With HSE06 on r2SCAN+rVV10 geometries, we obtain for a free-standing (001) slab of monoclinic (P21/c) HfO2 with 5 cation layers (no adsorbates) (remark: not checked against measurements; the k-mesh can miss a band edge) an ionisation energy (mean of both faces) of 8.11 eV, an electron affinity χ (two-surface average) of 2.85 eV and a calculated energy gap (counting any surface states) of 5.26 eV.
Calculations on the aqueous cleavage of the Si-O bond of Si(OH)3-OAl(OH)3⁻ (a cluster model of a silicate of Al) by H3PO4 (microsolvated by 3 extra waters, 1 mol/L etchant, associative route) with ωB97M-V/SMD//B3LYP-D4 (remark: this method missed its lab check; includes the metal's uptake of water; the metal may hold too few waters; forms with a further bridge, which can be much lower, were left out) yield a product complex (PC) electronic energy relative to infinitely separated reactants of -85.8 kJ mol⁻¹.
Calculations on an isolated Sb adatom on single-layer WSe2 (before reaction with the surface) with PBEsol (remark: the same calculation in r2SCAN+rVV10 missed its lab check) yield a binding energy relative to the free atom (positive = bound) of 0.24 eV.
With HSE06 + Boltzmann transport with a constant mean free path, we obtain for Nb4B3C2 (Cmcm) (r2SCAN structure, axes c < a < b) (remark: not checked against measurements) an orbital contribution to the transverse MR ratio (3-axis avg., B·λ = 100 T·nm) of 4.4 %, an orbital contribution to the transverse MR ratio (3-axis avg., B·λ = 1000 T·nm) of 87 %, a longitudinal Lorentz-force magnetoresistance Δρ/ρ_0 (three-axis mean, B × mean free path = 100 T nm) of 2.2 % and a longitudinal Lorentz-force magnetoresistance Δρ/ρ_0 (three-axis mean, B × mean free path = 1000 T nm) of 22 %.
Calculations on a Li-for-C substitution in 4H-SiC (4H structure, lithium relaxes away from the quasi-cubic carbon site to resemble an interstitial next to a vacancy, net charge +3, 1 × 10^20 defects/cm^3, ignoring scattering by free carriers, mean over all directions) with HSE06 (partly with r2SCAN force constants) + T-matrix and Boltzmann transport (remark: the same calculation in r2SCAN missed its lab check on dopants that give free carriers; the defect's scattering is probably a little low; from a small supercell, whose images affect the defect strongly) yield a phonon thermal conductivity at 200 K of 283 W m⁻¹ K⁻¹, a phonon thermal conductivity at 400 K of 131 W m⁻¹ K⁻¹ and a phonon thermal conductivity at 600 K of 91.9 W m⁻¹ K⁻¹.
Calculations on Zn in place of In close to the boundary between an amorphous Al2O3 film and the underlying bixbyite-structure In2O3(001) (in the bixbyite In2O3 region, d = 3.9 Å from interface 1) with r2SCAN (remark: one site in one model; the same calculation in HSE06 missed its lab check) yield a charge-transition level (+1/-1) above the valence band edge of bixbyite In2O3 of 0.13 eV.
Calculations on the aqueous cleavage of the Si-C bond of SiF-CH2 at a corner of the cage Si4(CH2)6, whose other corners bear H (a cluster model of SiC) by OH⁻ (microsolvated by 3 extra waters, 1 mol/L etchant, associative route) with LC-ωPBE-D3(BJ)/SMD//B3LYP-D4 (remark: this method missed its lab check; the change with temperature is unreliable) yield a lg(k/s⁻¹) per bond from Eyring theory at 80 °C and c(etchant) = 1 mol/L of -8.8.
With r2SCAN ΔSCF on r2SCAN+rVV10 geometries, we obtain for a surface Ru atom (bonded to 6 Al and 4 Ru, and to 2 F of the adsorbate; 0.1 Å above the adsorbate-free surface's top heavy atom) beside reacted hexafluorobutadiene (split into 3 × F (on Al and Ru) and C4F3 (on Al and Ru)) on bare (110) face of RuAl (at a coverage of 1.00/nm²) (remark: its lab check passed, but had no case like this; other products may be lower) a Ru 3d5/2 binding energy shift relative to the substrate peak of 0.08 eV, a Ru 3d5/2 XPS shift due to initial-state effects, measured from the substrate's own peak of 0.26 eV and a final-state term of ΔE_B(Ru 3d5/2) relative to the substrate peak of -0.18 eV.
With LAK on r2SCAN geometries, we obtain for an O atom (bonded to 1 In, 2 Ga and 1 Zn; 2.80 Å from the defect) at an O vacancy holding two H (charge +2; as one H on metal and a hydroxyl; the missing O was bonded to 1 In, 1 Ga and 2 Zn; nearest metals Ga at 1.9 Å, Zn at 2.1 Å, Zn at 2.5 Å, In at 2.6 Å and Ga at 3.5 Å) in amorphous InGaZnO4 generated with a cooling rate of 3 K/ps (remark: such values missed their lab check; a learned potential made the glass; includes a lasting rearrangement of the glass) a ¹⁷O QCC (C_Q) of -3.56 MHz.
Calculations on the reaction Si-O + NH3 → Si-NH2 + H-O of one molecule with one Si-O bond in amorphous Al2SiO5 network (at one 1.66 Å bond picked as typical, with the attacked Si bonded to 4 O, and the leaving O to 1 Si and 2 Al at angles of 106° and 116° to the bond, at the transition state) with r2SCAN+rVV10 (remark: a learned potential made the glass; other bonds change too; the attacked bond doesn't fully break) yield an imaginary-mode wavenumber with the rest of the host held rigid of 236 cm⁻¹, a distance between the attacked Si and the leaving O of 1.67 Å, a Si(attacked)–N(molecule) distance of 2.58 Å, a N(molecule)–H(transferred) distance of 1.77 Å and a distance between the leaving O and the transferred H of 1.00 Å.
Calculations on the etch step (*Si)2(*SiH)SiH + HF(g) + HF(g) → (*Si)2(*SiH)SiF + HF(g) + H2(g) (HF replacing H, with a second HF as the proton's relay) on Si(100) 2×1 with both atoms of every dimer bearing one H (1.18 nm² supercell) with RPBE//r2SCAN+rVV10 (remark: r2SCAN+rVV10 missed its lab check on barriers) yield a barrier height measured from the adsorbed state of 1.20 eV, a transition-state energy relative to the separated reactants of 1.18 eV and an E_TS − E_products(ads) of 2.06 eV.
With LAK on r2SCAN geometries, we obtain for an H atom (neighbours Ga at 1.65 Å (which has 3 O), In at 1.98 Å (5 O); nearest O at 2.62 and 2.73 Å) at an O vacancy holding one H (charge -1; as H on metal; the missing O was bonded to 2 In, 1 Ga and 1 Zn; nearest metals Ga at 2.0 Å, In at 2.2 Å, In at 2.2 Å, Zn at 2.3 Å and In at 3.4 Å) in amorphous phase of In-Ga-Zn-O with 5:1:3 cation stoichiometry (remark: such values missed their lab check, which had only other elements; a learned potential made the glass; it may ionize in a larger cell; metals trap two of the electrons, and in HSE06 such forms are almost never as stable as charge +1) a ²H quadrupole coupling constant C_Q of 0.073 MHz and a η_Q of 0.18.
Calculations on an isolated slab with 6 metal-atom layers built from bulk ferroelectric Pca21 ZrO2 in the (001) orientation (c is the polar axis, NH on O sites at 1 per 27 Å² on each surface, faces assigned from the as-cleaved polarization) with LDA on r2SCAN+rVV10 geometries (remark: not checked against measurements; the film left that phase as it relaxed, and what it became depends on the search; sensitive to the arrangement of H) yield a vacuum level difference between the polar faces (positive minus negative) of 0.00 eV.
Calculations on C2H2 adsorbed on the Ni/Si-terminated NiSi(111) surface with detailed balance with unit sticking on rev-vdW-DF2 (remark: this method missed its lab check on binding energies) yield a log10(k_d/s⁻¹) for desorption at 200 °C of -11.8, a log10(k_d/s⁻¹) for desorption at 300 °C of -6.8 and a log10(k_d/s⁻¹) for desorption at 400 °C of -3.2.
With HSE06, we obtain for Sn-doped, O-deficient polar orthorhombic Pca2_1 HfO2 with Sn on 3.12% of cation sites and uncompensated vacancies on 1.56% of O sites (zero external stress, random alloy modelled by one Hf31SnO63 SQS) (remark: not checked against measurements) a calculated energy gap (counting any defect levels) of 3.84 eV.
With r2SCAN, we obtain for an O atom (bonded to 1 In, 1 Ga and 2 Zn; 2.94 Å from the defect) at an O vacancy holding two H (charge 0; as two H on metals; the missing O was bonded to 1 Ga and 2 Zn; nearest metals Zn at 1.8 Å, Zn at 1.9 Å, Ga at 2.4 Å, Zn at 3.3 Å and Ga at 3.3 Å) in amorphous phase of In-Ga-Zn-O with 1:1:4 cation stoichiometry (remark: such values missed their lab check; a learned potential made the glass) a ¹⁷O QCC (C_Q) of -3.61 MHz and a η_Q of 0.88.
With PBEsol ΔSCF on r2SCAN+rVV10 geometries, we obtain for a surface O atom (bonded to H and Si, and to Hf of the adsorbate; donating an H bond to O; 0.2 Å above the adsorbate-free surface's top heavy atom) beside intact adsorbed HfI4 on silanol-terminated α-quartz SiO2(0001) slab (geminal SiOH: 9.7 nm⁻²) (at a coverage of 0.70/nm²) (remark: its lab check passed, but had no case like this) an O 1s core-electron binding energy (CEBE) from the adsorbate-free substrate's vacuum level on a scale anchored to one measured line of 538.69 eV and an O 1s binding energy shift relative to the substrate peak of 0.71 eV.
With LC-ωPBE-D3(BJ)/SMD//B3LYP-D4, we obtain for the Si–O bond-breaking reaction of water with Si(OSiH3)F2-OSiH3 (a cluster mimicking SiO2) promoted by aqueous ethane-1,2-diamine (microsolvated by 3 extra waters, 1 mol/L etchant, associative route) (remark: this method missed its lab check) an overall free-energy barrier ΔG‡ (25 °C, largest climb from the reactants or any earlier minimum) of 47.7 kJ mol⁻¹ and a lg(k/s⁻¹) per bond from Eyring theory at 25 °C and c(etchant) = 1 mol/L of 4.4.
Calculations on the ligand transfer O* + Hhfac → O-H* + hfac*, which hands hfac to a top Zn atom (originally bonded to 3 O) on clean w-ZnO(10-10) (1.34 nm² supercell) with ωB97M-V//r2SCAN+rVV10 (remark: not checked against measurements; a higher saddle may lie on the way; a lower path may exist; the saddle covers only a later part of the step; the saddle may be that of another motion) yield an activation barrier from the start of the path of 0.15 eV, a transition-state energy relative to the separated reactants of -2.27 eV and an overall barrier (largest rise from any state to a later one) of 0.15 eV.
Calculations on the gas-phase dissociation GaMe(vinyl) → Ga(vinyl) + CH3 with B2GP-PLYP-D3(BJ)//ωB97X-D3(BJ) (remark: not checked against measurements) yield a BDE at 0 K of 1.36 eV.
With rev-vdW-DF2, we obtain for solid W(C5H12N2S)(CO)5 (C5H12N2S has SMILES CN(C)C(=S)N(C)C) (molecular solid, P21/c, 4 f.u. per primitive cell) an average W–C bond length of 2.029 Å, an average W–S bond length of 2.588 Å, a smallest intermolecular O–H separation of 2.43 Å, a smallest intermolecular C–H separation of 2.80 Å, a smallest intermolecular O–C separation of 3.12 Å and a smallest intermolecular W–O separation of 4.14 Å.
With transition-state theory on ωB97M-V//r2SCAN+rVV10, we obtain for trimethoxy(propyl)silane adsorbed on AlN(0001) with every outermost Al atom capped, 75% by NH2 and 25% by NH3 (surface cell area 1.00 nm²) (remark: not checked against measurements; the polar slab has an unscreened field) an activation energy of non-dissociative desorption at 250 °C (Arrhenius) of 0.81 eV, a log10(k_des/s⁻¹) for molecular desorption at 150 °C of 8.6, a log10(k_des/s⁻¹) for molecular desorption at 250 °C of 10.4, a log10(k_des/s⁻¹) for molecular desorption at 350 °C of 11.7 and a log10(k_des/s⁻¹) for molecular desorption at 450 °C of 12.5.
Calculations on CH3NC(CH3)NCH2 adsorbed on the Ru (10-15) facet with rev-vdW-DF2 (remark: this method missed its lab check) yield an adsorption energy E_ads (negative = bound) of -3.74 eV and an E_f [CH4(g)/NH3(g)/H2(g) reference] of 2.40 eV.
Calculations on the reaction [C5HF6O2]* + MoO2Cl2 → Cl* + [C5HF6O2]MoO2Cl at a full inhibitor layer of hexafluoroacetylacetone (enol) (bound by Hhfac + NH2* → C5HO2F6* + NH3; 1.7 per nm²) on non-crystalline Si3N4 with 4.3 surface NH2 and 4.3 surface NH per square nanometer (surface cell area 1.16 nm²) with optB88-vdW//r2SCAN+rVV10 (remark: not checked against measurements; its edge-sharing tetrahedra may be unusually reactive; one patch of a glass that a learned potential made; the slab has a lower form) yield a transition-state energy relative to the separated reactants of 1.20 eV, a barrier height measured from the adsorbed state of 1.73 eV, a reaction energy from the separated reactants to the adsorbed products of -0.03 eV and a ΔE_rxn (separated reactants → separated products) of 0.73 eV.